First-principles data

We ran HSE06 on RbInTe2 [C2/c] and found that its theoretical lowest direct bandgap is 2.21 eV. When triclinic YNiNbO5 [P-1, #2] is calculated with r2SCAN+U, the theoretical lowest direct bandgap is 2.66 eV.